At the rev-vdW-DF2 level, N₂H₄* + F* → NH₂NH* + HF* on Ru(0001) predosed to 11.8 F per nm² (A = 1.02 nm²) (remark: not checked against measurements; an adsorbed state may be short-lived) shows a reaction energy (each species adsorbed separately) of -0.07 eV.
At the optB88-vdW//rev-vdW-DF2 level, the transfer of SiH from adsorbed cyclo[C(CH₂CH₃)(SiH)CHCHCHCH] to the (Co,Si)-terminated (110) face of CoSi₂ to leave an adsorbed EtCp ligand (remark: not checked against measurements) shows a reaction energy (each species adsorbed separately) of -0.15 eV.
At the rev-vdW-DF2 level, the reaction Hf(NH3)Cp2Cl2* → HfCp2Cl2* + NH3* on Hf/N-terminated HfN(100) (remark: this method puts whole depositions too far uphill) shows a reaction energy (each species adsorbed separately) of -0.96 eV.
At the RPBE//rev-vdW-DF2 level, the reaction SiH₃CH₃* → CH₃* + SiH₃* on Si-terminated NbSi₂(101̄2) whose surface already holds 7.8 CH₃O per nm² (A = 1.53 nm²) (remark: not checked against measurements; the surface itself rearranges; an adsorbed state may be short-lived; the layer rearranges into a higher form than its reference, and a lower one may exist) shows a reaction energy (each species adsorbed separately) of 1.90 eV.
According to rev-vdW-DF2 on r2SCAN+rVV10 geometries, the reaction Al-N + HCl → Al-Cl + H-N of one molecule with one Al-N bond in Al₃O₃N with an amorphous structure (min. found across such bonds) (remark: the same calculation in r2SCAN+rVV10 missed its lab check on reaction energies; a learned potential made the glass; the search is unsure in glasses with a metal; includes a lasting rearrangement of the glass) has a reaction energy (from the free gas and the empty glass, negative if favourable) of 0.09 eV.
According to optB88-vdW//rev-vdW-DF2, the dissociation of adsorbed CoCl₂ into adsorbed CoCl and Cl on C₂H₅-precovered Al/Co-terminated CoAl(110) (5.5 C₂H₅/nm²) (A = 0.91 nm²) (remark: this method puts whole depositions too far uphill; the layer rearranges into a higher form than its reference, and a lower one may exist; the program warned about an electronic state; the search may have missed a lower arrangement of the layer) has a reaction energy (each species adsorbed separately) of -1.08 eV.
At the r2SCAN+rVV10 level, the reaction O-H* + SiH3(NiPr2) → O-SiH3* + HNiPr2 (first ligand exchange) on hydroxylated rutile SnO2(110), with 4.7 terminal OH and 4.7 bridging OH per nm² (1.29 nm² cell) (remark: not checked against measurements; other bonds change too; sensitive to the slab's thickness) shows a reaction energy (from the separated reactants to the separated products) of -0.69 eV.
At the rev-vdW-DF2 on r2SCAN+rVV10 geometries level, the reaction Zn-O + HF → Zn-F + H-O of one molecule with one Zn-O bond in Zn₂SiO₄ with an amorphous structure (at a representative 2.09 Å Zn–O bond, with the attacked Zn coordinated by 4 O, and the leaving O by 1 Si and 3 Zn at 89°, 104° and 121° to that bond) (remark: the same calculation in r2SCAN+rVV10 missed its lab check on reaction energies; a learned potential made the glass; other bonds change too; the search is unsure in glasses with a metal; the molecule falls apart with no barrier) shows a reaction energy (from the free gas and the empty glass, negative if favourable) of 0.74 eV.
At the r2SCAN on r2SCAN+rVV10 geometries level, the reaction La-O + HBr → La-Br + H-O of one molecule with one La-O bond in amorphous La2Si2O7 (lowest found in a search over such bonds) (remark: the same calculation in r2SCAN+rVV10 missed its lab check on reaction energies; a learned potential made the glass; the search is unsure in glasses with a metal; the attacked bond doesn't fully break) shows a reaction energy (from the free gas and the empty glass, negative if favourable) of -1.54 eV.
According to rev-vdW-DF2, the reaction ZrHCl3* + H* → ZrCl3* + H2* on Al-terminated D023-ZrAl3(110) (remark: this method puts whole depositions too far uphill) has a reaction energy (each species adsorbed separately) of 1.03 eV.
At the RPBE//rev-vdW-DF2 level, the conversion of adsorbed PtF₆ and adsorbed aluminum into adsorbed PtF₅ and adsorbed AlF on Pt(111) (remark: this method puts whole depositions too far uphill) shows a reaction energy (each species adsorbed separately) of -3.02 eV.
At the optB88-vdW//rev-vdW-DF2 level, the reaction SiHN(C(CH3)(NCH(CH3)2))(CH(CH3)2)* → SiN(C(CH3)(NCH(CH3)2))(CH(CH3)2)* + H* on Ni/Si-terminated NiSi(010) (axes b < a < c) (remark: not checked against measurements; the surface itself rearranges) shows a reaction energy (each species adsorbed separately) of -0.41 eV.
At the rev-vdW-DF2 level, the Langmuir–Hinshelwood step Si₃H₈* + F* → SiH₃SiH₂SiH₂* + HF* on Si-terminated ZrSi₂(021) (axes c < a < b) (remark: not checked against measurements; an adsorbed state has a lower form, perhaps behind a barrier; a pose with a barely broken bond is lower) shows a reaction energy (each species adsorbed separately) of 0.18 eV.
At the rev-vdW-DF2 level, the dissociation of adsorbed CFO into adsorbed CF and O on Ir(100) (remark: not checked against measurements) shows a reaction energy (each species adsorbed separately) of -0.04 eV.
According to r2SCAN+rVV10//rev-vdW-DF2, the reaction Al(Me-amd)(C2H5)2* → Al(Me-amd)(C2H5)* + C2H5* on Al-terminated Ni2Al3(10-11) (Me-amd: N,N'-dimethylacetamidinate) (remark: this method puts whole depositions too far uphill) has a reaction energy (each species adsorbed separately) of -0.83 eV.
At the HSE06-D3(BJ)//r2SCAN+rVV10 with a CCSD(T) cluster correction level, the reaction O-H* + O-Si(OH)3* → (O)2Si(OH)2* + H2O (condensation; following O-H* + SiCl4 → O-SiCl3* + HCl and then O-SiCl3* + H2O → O-SiCl2(OH)* + HCl and then O-SiCl2(OH)* + H2O → O-SiCl(OH)2* + HCl and then O-SiCl(OH)2* + H2O → O-Si(OH)3* + HCl; the grafted Si is bonded to one O of the surface) on amorphous SiO2 with 4.1 OH per nm² (1.45 nm² cell) (remark: not checked against measurements; one patch of a glass that a learned potential made) shows a reaction energy (to the separated products) of 0.69 eV, a reaction energy (to the adsorbed products, before desorption) of 0.22 eV and a desorption energy of the gaseous product of 0.46 eV.
According to optB88-vdW//rev-vdW-DF2, the reaction cyclo[CCHCHCHCHCHCHCH]* → CHCHCHCHCHCCHCH* on Al/Cu-terminated η2-CuAl(001) (axes b < c < a) (remark: not checked against measurements) has a reaction energy (each species adsorbed separately) of 0.03 eV.
At the optB88-vdW//rev-vdW-DF2 level, the decomposition of Si₂H₆* to SiH₃SiH₂* + H* over silicon-terminated tetragonal MoSi₂(112) with preadsorbed fluorine (16.9 atoms/nm²) (A = 1.24 nm²) (remark: not checked against measurements; the surface itself rearranges; the layer rearranges into a higher form than its reference, and a lower one may exist; the layer has a lower arrangement that the search missed; may include a further rebuilding of the surface) shows a reaction energy (each species adsorbed separately) of 0.55 eV.
According to rev-vdW-DF2 on r2SCAN+rVV10 geometries, the reaction Zn-O + HF → Zn-F + H-O of one molecule with one Zn-O bond in ZnSnO₃ with an amorphous structure (avg. over 3 typical bond sites) (remark: the same calculation in r2SCAN+rVV10 missed its lab check on reaction energies; a learned potential made the glass; the search is unsure in glasses with a metal; many such bonds gave no path; at some sites the attacked bond doesn't fully break; at some sites it includes a lasting rearrangement of the glass) has a reaction energy (from the free gas and the empty glass, negative if favourable) of 0.28 eV.
According to HSE06-D3(BJ)//r2SCAN+rVV10, the etch step *NH + HCl(g) → Cl (held as an anion, near the surface but with no covalent bond to it) + *NH-H (HCl splitting its H-Cl bond) on OH- and H-covered (101̄0) face of AlN (one OH on each topmost aluminum, one H on each topmost nitrogen) (in-plane cell area of 0.93 nm²) (remark: not checked against measurements; other bonds change too; the surface is metastable, as it has a lower form) has a reaction energy (from the separated reactants to the product) of -0.83 eV.
At the optB88-vdW//rev-vdW-DF2 level, RuCl(CO)₃* → Ru(CO)₃* + Cl* on Al/Ru-terminated RuAl(110) (remark: this method puts whole depositions too far uphill) shows a reaction energy (each species adsorbed separately) of 0.14 eV.
According to RPBE//rev-vdW-DF2, the decomposition of H₂O* to OH* + H* over silicon-terminated tetragonal WSi₂(112) with preadsorbed oxygen (14.5 atoms/nm²) (A = 1.24 nm²) (remark: not checked against measurements; the surface itself rearranges; the layer rearranges into a higher form than its reference, and a lower one may exist; the layer rearranges into a lower form than its reference; the layer has a lower arrangement that the search missed; may include a further rebuilding of the surface) has a reaction energy (each species adsorbed separately) of -1.16 eV.
According to r2SCAN on r2SCAN+rVV10 geometries, the reaction Al-O + HCl → Al-Cl + H-O of one molecule with one Al-O bond in amorphous Zr2Al2O7 (at one 1.83 Å bond picked as typical, with the attacked Al bonded to 4 O, and the leaving O to 3 Al and 1 Zr at angles of 92°, 101° and 110° to the bond) (remark: the same calculation in r2SCAN+rVV10 missed its lab check on reaction energies; a learned potential made the glass; other bonds change too; the search is unsure in glasses with a metal; the molecule falls apart with no barrier; the attacked bond doesn't fully break; includes a lasting rearrangement of the glass) has a reaction energy (from the free gas and the empty glass, negative if favourable) of 2.25 eV.
At the r2SCAN+rVV10 level, the reaction Zn-O + CH3OH → Zn-OCH3 + H-O of one molecule with one Zn-O bond in InGaZnO₄ with an amorphous structure (for one 1.99 Å bond taken as typical, with O (coordinated to 3 Zn and 1 Ga, at 101°, 105° and 132° to the bond) displaced from the attacked Zn (5-fold coordinated by O)) (remark: this method missed its lab check on reaction energies; a learned potential made the glass; other bonds change too; the search is unsure in glasses with a metal) shows a reaction energy (from the free gas and the empty glass, negative if favourable) of 2.40 eV.